Calculated properties

Compound & Space group & Case & Theory & Volume per atom [Å3/atom] \\
\hline
HfIrCu & Cmcm & -2.25% biaxial strain in the (010) plane & rev-vdW-DF2 & 15.9 \\
Sc$_{2}$ZnO$_{4}$ & R3m & - & MACE-MPA-0 (machine-learned potential) & 12.6 \\